Computed values

Task: estimate the r²SCAN result for As-doped AlN (P63mc, 2.78% of N sites substituted, 1.3×10²¹ cm⁻³) (neutral dopant in a 3m configuration, repeated periodically, cell clamped at the dopant-free r2SCAN lattice) (remark: not checked against measurements).
Answer: avg. NN bond length at the As atom 2.222 Å, shortest bond length around As 2.209 Å, maximum nearest-neighbour distance of As 2.261 Å, magnitude of the As off-centring from the lattice site 0.07 Å and mean undoped-host bond length at the substitution site 1.891 Å